r2SCAN+rVV10 gives a face-centered cubic Ag(111)/cubic PdCu3(111) junction a work of separation of 2.60 J/m², a shortest distance across of 2.54 Å and a contact potential of -0.52 eV.

r2SCAN+rVV10 gives a rhombohedral Pt3Te4(0001)/cubic ZrB12(111) junction a work of separation of 1.13 J/m², a shortest distance across of 2.27 Å and a contact potential of -0.61 eV.

r2SCAN+rVV10 gives a tetragonal CuAl2(101)/tetragonal CuBSe2(110) junction (remark: this method failed a lab check: work of separation) a work of separation of 1.00 J/m².

r2SCAN+rVV10 gives a cubic Sc2O3(100)/cubic GeTe(100) junction a work of separation of 0.95 J/m², a shortest distance across of 1.84 Å and an interface dipole of -0.43 eV.